With HSE06+SOC, we obtain for conduction-band electrons in AlGa2InS6 (space group #15) a Seebeck coefficient at 600 K (doping 1e+18 per cm³) of -449 μV/K, a Seebeck coefficient at 600 K (doping 1e+19 per cm³) of -267 μV/K, a Seebeck coefficient at 600 K (doping 1e+20 per cm³) of -140 μV/K and a Seebeck coefficient at 600 K (doping 1e+21 per cm³) of -55 μV/K.